DFT results

m-HfO2, complex formed by the F interstitial and substitutional C on the O site, charge 0, spin 1/2, on the O site with 3 Hf at a mean 2.08 Å, about C1 symmetry, nucleus: Hf with 7 O at 2.09 to 2.27 Å and 1 C at 2.21 Å, 2.21 Å from the atom with the most spin
functional: HSE
remark: a lower, rearranged state exists; the isotropic part lacks core polarization
isotropic hyperfine coupling constant of ¹⁷⁷Hf: -16.1 MHz
¹⁷⁷Hf dipolar HFC A_dip (A∥ = A_iso + 2A_dip): 0.47 MHz